Simulation summary

LDA run on t-phase HfO2 (space group P42/nmc) with 6.25 cation% La and 6.25 cation% P, fully relaxed Hf28La2P2O64 supercell, one special quasi-random structure (remark: the same calculation in r2SCAN+rVV10 missed its lab check; the tetragonal cell is distorted, and is tetragonal only on average; the cell is held, and may deform if free; functionals disagree widely) finished: mean static dielectric constant at fixed strain = 43.6, smallest principal component of the clamped static dielectric tensor = 24.8, middle principal static relative permittivity at fixed strain = 44.7, ε_max^S (static, largest principal value) = 61.2